DFT results

compound, space group, system, functional, remark, result
Sn₃Mn₄Ca₄Ge, "I4mm, no. 107", on the lattice of Sr4Mn4Sn3Ge, DFT (PBEsol), -, electronic density of states near the Fermi level (within about 0.4 eV) 0.768 states/eV per atom; electron spin polarization in an energy window around EF -16.27 %; largest atomic spin magnetic moment 3.516 Bohr magnetons
YFrS₂, "P6₃/mmc, no. 194", -, LAK, -, hole conductivity effective mass (directional harmonic mean) 0.752 m0
K₄H₃F, "I4/mmm, no. 139", -, r2SCAN meta-GGA, without LO-TO splitting, highest phonon wavenumber at q = 0 (without LO–TO splitting) 655 cm^-1
Cd4ZnSTe4, R3m, -, HISS, -, calculated bandgap energy 1.52 eV
Zn2SnSe4, I-4, -, rVV10, -, electron effective mass 0.08 m0
Sc₄Sr₃O₉, "R3̄, no. 148", -, MACE-MPA-0 (machine-learned potential), -, formation energy per atom -3.39 eV atom⁻¹
Sr₆SiO₈, "Fm3̄m, no. 225", -, r2SCAN meta-GGA, -, formation energy per atom -2.86 eV atom⁻¹
CsRbV2N4, F-43m, -, vdW-DF3-opt2, doubtful: the cell and its end members may not have kept one structure, ΔE_mix vs. Fd3̄m RbVN₂ and Fd3̄m CsVN₂ -1.396 meV per atom